Calculated properties

1. Nb3ZrC2P2 (P3m1): PBEsol elastic constant C33 402.9 GPa, elastic constant C44 201.1 GPa, Poisson's ratio (Hill average) 0.234, longitudinal speed of sound in a polycrystal 7.850 km/s, transverse speed of sound in a polycrystal 4.626 km/s, elastic Debye temperature 636.9 K